SiOC(CH3)(CHC(CH3)(O)) adsorbed on the Rh(211) surface by r2SCAN+rVV10//rev-vdW-DF2 (remark: the same calculation in rev-vdW-DF2 missed its lab check; the slab's lower magnetic state isn't used) => ΔE_form (ref. CH4(g), H2O(g), SiH4(g), H2(g)) 0.94 eV
CH2C(CH2)NC(CH3)NCCH2 adsorbed on Ni-terminated δ-Ni2Si(100) (axes b < a < c) by RPBE//rev-vdW-DF2 (remark: the same calculation in rev-vdW-DF2 missed its lab check) => formation energy referenced to gas-phase CH4, NH3 and H2 10.62 eV
Ni(CH3NC(CH3)NCH2)* on Ni/Si-terminated NiSi(111) by rev-vdW-DF2 (remark: this method missed its lab check) => reaction energy to form it from solid nickel and gaseous CH4, NH3 and H2 2.17 eV
one F atom replacing one O atom in a-InGaZnO4 cooled at a rate of 3 K ps⁻¹, at an O site originally bonded to In at 2.06 Å, In at 2.09 Å, In at 2.10 Å, Fermi level at the conduction band minimum, against ½F2 and ½O2 by r²SCAN (remark: a learned potential made the glass; not checked against measurements; one site in one model; in a larger cell the conduction band may take its electrons) => formation energy in charge state -1 -0.05 eV
O-precovered Ru(0001) (3.9 O per nm²) with adsorbed CH3C(C)CHC(C)CH3, 1.02 nm² cell by optB88-vdW//rev-vdW-DF2 (remark: the same calculation in rev-vdW-DF2 missed its lab check on clean surfaces) => reaction energy of formation from gaseous CH4 and gaseous H2 5.53 eV, change in E_ads with respect to the pristine surface (positive = less strongly bound) 0.74 eV
water interstitial (H2O or 2 OH) in amorphous In-Ga-Zn oxide of atomic ratio In:Ga:Zn = 3:1:2, at a site beside a void where it rests at charge 0 as two hydroxyls, with O bonded to Zn at 1.90 Å, Zn at 1.96 Å, and O bonded to Zn at 1.93 Å, Zn at 2.04 Å, Zn at 2.13 Å, Fermi level at the conduction band minimum, against water vapour by HSE (remark: a learned potential made the glass; not checked against measurements, and a related check on crystals missed; without dispersion; one site in one model; includes a lasting rearrangement of the glass) => formation energy in charge state 0 -1.69 eV
Sc(acac)2 adsorbed on Al/Sc-terminated Al3Sc(111), acac: acetylacetonate by r2SCAN+rVV10//rev-vdW-DF2 (remark: the same calculation in rev-vdW-DF2 missed its lab check) => reaction energy to form it from solid scandium and gaseous CH4, H2O and H2 5.33 eV
oxygen vacancy (V_O) close to the interface between amorphous Al2O3 and amorphous InGaZnO4, 1.6 Å into the amorphous InGaZnO4 from interface 2, at a site bonded to 2 In + 2 Zn, Fermi level at the VBM of amorphous InGaZnO4, against O2 molecules by HSE (remark: one site in one model; includes a wider rearrangement of the stack; not checked against measurements) => defect formation energy in charge state +1 1.35 eV
CHCHCHCHCHO adsorbed on Mo(110) by r2SCAN+rVV10//rev-vdW-DF2 (remark: the same calculation in rev-vdW-DF2 missed its lab check) => formation energy referenced to gas-phase CH4, H2O and H2 3.30 eV
SiHN(C(CH3)(NCH(CH3)2))(CH(CH3)2)(ads) on Cu(111) by RPBE//rev-vdW-DF2 (remark: the same calculation in rev-vdW-DF2 missed its lab check) => ΔE_form (ref. CH4(g), NH3(g), SiH4(g), H2(g)) 9.05 eV
surface vacancy on fcc Ir(210), ideal cut by r²SCAN (remark: not checked against measurements; this ideal face wouldn't be stable in equilibrium) => bulk-referenced formation energy -0.22 eV
V_N near the interfaces of Si3N4 on polar-terminated GaN, 5.5 Å into the amorphous Si3N4 from interface 1, the Ga face, (0001), of GaN against Si3N4, at a site bonded to 3 Si, Fermi level at the VBM of GaN, against N2 molecules by HSE (remark: one site in one model; not checked against measurements) => defect formation energy in charge state +1 -0.30 eV
Mo(NH3)(CO)6(ads) on β-Mo2N(001) (Mo/N-term.) by rev-vdW-DF2 (remark: this method missed its lab check) => formation energy relative to Mo(s), CH4(g), H2O(g), NH3(g) and H2(g) 8.57 eV
Mo(N(CH3)2) adsorbed on Si-terminated hexagonal MoSi2(10-11) by optB88-vdW//rev-vdW-DF2 (remark: the same calculation in rev-vdW-DF2 missed its lab check) => reaction energy to form it from solid molybdenum and gaseous CH4, NH3 and H2 1.33 eV
SiH3SiHSiH3 adsorbed on the silicon-terminated (021) face of the C49 polymorph of TiSi2 (a axis shortest, b axis longest) by optB88-vdW//rev-vdW-DF2 (remark: the same calculation in rev-vdW-DF2 missed its lab check) => reaction energy of formation from gaseous SiH4 and gaseous H2 -1.08 eV
NH2 on Si-terminated HfSi(210) (b < c < a setting) by r2SCAN+rVV10//rev-vdW-DF2 (remark: the same calculation in rev-vdW-DF2 missed its lab check) => reaction energy of formation from gaseous NH3 and gaseous H2 -0.86 eV
F at an interstitial site in amorphous In-Ga-Zn oxide (In:Ga:Zn = 2:2:1 at. ratio), at a site where it rests at charge -1 as a fluoride ion, with F bonded to In at 2.13 Å, In at 2.16 Å, Fermi level at the conduction band minimum, against ½F2 by HISS (remark: a learned potential made the glass; not checked against measurements; one site in one model) => formation energy in charge state -1 -3.51 eV
intact O2 molecule in the interstitial space of amorphous In–Ga–Zn oxide (In/Ga/Zn = 1/2/1), at a site beside a void where it rests at charge 0 as a triplet O2 molecule, with O bonded to no metal, and O bonded to no metal, Fermi level at the conduction band minimum, against O2 gas by DD-PBE0 (remark: a learned potential made the glass; not checked against measurements, and a related check on crystals missed; without dispersion; one site in one model) => formation energy in charge state 0 1.02 eV, formation energy in charge state -1 -0.21 eV, formation energy in charge state -2 -1.03 eV
SiClF2 on Si-terminated RhSi(011) (MnP prototype, axes b < a < c) by RPBE//rev-vdW-DF2 (remark: the same calculation in rev-vdW-DF2 missed its lab check; some starts fell apart, so it may be short-lived) => ΔE_form (ref. HF(g), SiH4(g), HCl(g), H2(g)) -3.40 eV
CoO(Me-amd) on Co(0001), Me-amd: N,N'-dimethylacetamidinate by RPBE//rev-vdW-DF2 (remark: the same calculation in rev-vdW-DF2 missed its lab check) => formation energy relative to Co(s), CH4(g), NH3(g), H2O(g) and H2(g) 6.41 eV
tantalum diboride (TaB2) (P6/mmm), neutral vacant Ta site by optB86b-vdW on r2SCAN geometries (remark: not checked against measurements) => formation energy with μ_Ta = E_bulk(Ta) 0.42 eV